## MnCr2S4 (space group Imma)
r2SCAN results
heat of formation: -1.0 eV per atom